clean NiSi(010) (Pnma setting, b the shortest axis), surface Ni atom (bonded to 5 Si, and to Cl and Nb of the adsorbate; 0.3 Å above the adsorbate-free surface's top heavy atom) beside reacted NbCl5 (split into Cl3Nb (on Ni and Si), Cl (on Si) and Cl (on Ni and Si)), surface concentration Γ = 0.89 nm⁻² by r2SCAN ΔSCF on r2SCAN+rVV10 geometries (remark: its lab check passed, but had no case like this; the thin slab distorts; the surface is metastable, as it has a lower form; other products may be lower) => Ni 2p3/2 chemical shift referenced to the substrate's own Ni 2p3/2 line -0.94 eV, ΔBE_initial(Ni 2p3/2) vs. substrate peak -0.83 eV, screening component of the substrate-referenced nickel 2p3/2 binding-energy shift -0.11 eV